Computed values

HSE06 run on InGaZnO4 (IGZO) (P2/m), O self-interstitial adjacent to substitutional Al on the Ga site, Ga and Zn ordered in rows, charge +1, spin 1/2, about Cs symmetry, nucleus: In with 6 O at 2.16 to 2.24 Å, 4.62 Å from the atom with the most spin (remark: the isotropic part lacks core polarization) finished: isotropic ¹¹⁵In hyperfine coupling a = -10.6 MHz, axial ¹¹⁵In hyperfine coupling b (A∥ = a + 2b) = 0.20 MHz
r2SCAN on HSE06 geometries run on bixbyite indium oxide, O self-interstitial adjacent to substitutional Si on the In site, charge +2, spin 1/2, on the In site with 6 O at a mean 2.19 Å, about C1 symmetry, nucleus: In with 6 O at 2.11 to 2.21 Å, 4.47 Å from the atom with the most spin (remark: the isotropic part lacks core polarization) finished: isotropic ¹¹⁵In hyperfine coupling a = -30.0 MHz, axial ¹¹⁵In hyperfine coupling b (A∥ = a + 2b) = 1.83 MHz
DD-PBE0 on HSE06 geometries run on cubic indium phosphide (F-43m), P self-interstitial, charge 0, spin 1/2, about Cs symmetry, nucleus: In with 4 P at 2.45 to 2.60 Å, 2.45 Å from the atom with the most spin (remark: the isotropic part lacks core polarization) finished: isotropic ¹¹⁵In hyperfine coupling a = -81.9 MHz, axial ¹¹⁵In hyperfine coupling b (A∥ = a + 2b) = -4.14 MHz